Q: What does G0W0 with spin-orbit coupling give for wurtzite zinc monoselenide?
A: The calculated E$_g$ is 2.7 eV.
Experiment gives it a band gap of 2.8 eV (wurtzite, 300 K, direct).

Q: What does Boltzmann equation in PET-OMAD, on a structure that the potential relaxed and DFT didn't give for α-germanium(II) sulfide (temperature: 300)?
A: The direction-averaged lattice thermal conductivity at 300 K from the phonon BTE with a machine-learning interatomic potential is 3.12 W m-1 K-1, the highest principal lattice thermal conductivity at 300 K from the Peierls–Boltzmann equation with a machine-learned force field is 5.71 W m-1 K-1, the lowest principal lattice thermal conductivity (LTC) at 300 K from a phonon BTE calculation with a machine learning potential (MLP) is 1.48 W m-1 K-1, the max/min LTC anisotropy at 300 K (MLIP-BTE) is 3.85, the mean phonon thermal conductivity κ$_{ph}$ at 300 K for isotopically pure material (Boltzmann transport, machine-learned force field) is 3.23 W m-1 K-1 and the average phonon linewidth as a percentage of frequency at 300 K from a BTE calculation with a machine learning potential (MLP) is 2.00 %.
In experiments on it, the thermal conductivity is 2 W/(m K) (single crystal, 298 K, approximate).

Task: estimate the r²SCAN+rVV10 result for Li$_2$C$_2$ (dilithium acetylide) (space group Immm).
Answer: magnetic moment 0.0 μB per atom

Q: What does DFT (r2SCAN) give for Sr$_2$Zn$_7$ (space group R$\bar{3}$m)?
A: The bulk modulus B is 55 GPa.